Computed values

Compound & Space group & Functional & Calculated band gap [eV] \\
\hline
monoclinic Ge$_{4}$F$_{4}$I$_{3}$Br & No. 8 & HSE06 & 3.26 \\